Simulation summary

| Crystal | System | Functional | Result |
|---|---|---|---|
| transition state for the gas-phase protolysis reaction SiHCl(OH)2 + H2O → SiH(OH)3 + HCl | on the singlet potential energy surface | ωB97X-D3(BJ) | forming H–Cl bond length 2.13 Å; Mayer bond index for the forming H-Cl bond 0.12 |
| transition state for the gas-phase protolysis reaction ZrCl4 + CH3CH2OH → Zr(CH3CH2O)Cl3 + HCl | on the singlet potential energy surface | ωB97X-D3(BJ) | forming H–Cl bond length 1.42 Å; Mayer bond index for the forming H-Cl bond 0.69 |
| reactant-side complex (gas-phase protolysis, CuCl + CH3CH2OH → Cu(CH3CH2O) + HCl) | singlet state | ωB97X-D3(BJ) | H-Cl bond distance (bond that forms during the reaction) 4.55 Å; Mayer bond order of the H–Cl bond formed in the reaction 0.00 |
| reactant-side complex (gas-phase protolysis, InCl3 + PH3 → In(PH2)Cl2 + HCl) | singlet state | ωB97X-D3(BJ) | H-Cl bond distance (bond that forms during the reaction) 4.13 Å; Mayer bond order of the H–Cl bond formed in the reaction 0.00 |
| transition structure for gas-phase silyl-group transfer between VOCl3 and SiH2Cl2 to form VO(SiHCl2)Cl2 and HCl | on the singlet potential energy surface | ωB97X-D3(BJ) | forming H–Cl bond length 1.41 Å; Mayer bond index for the forming H-Cl bond 0.60 |
| transition state for the gas-phase protolysis reaction MoO(CH3O)3Cl + CH3OH → MoO(CH3O)4 + HCl | on the singlet potential energy surface | ωB97X-D3(BJ) | forming H–Cl bond length 1.41 Å; Mayer bond index for the forming H-Cl bond 0.72 |
| gas-phase proton-transfer reaction BClI2 + HI → BI3 + HCl | - | ωB97X-D3(BJ) | H-Cl distance (new bond, second product) 1.28 Å; Mayer bond order of the new H-Cl bond in the second product 0.99 |
| transition state for the gas-phase protolysis reaction MoOCl4 + CH3CH2OH → MoO(CH3CH2O)Cl3 + HCl | on the singlet potential energy surface | ωB97X-D3(BJ) | forming H–Cl bond length 1.51 Å; Mayer bond index for the forming H-Cl bond 0.57 |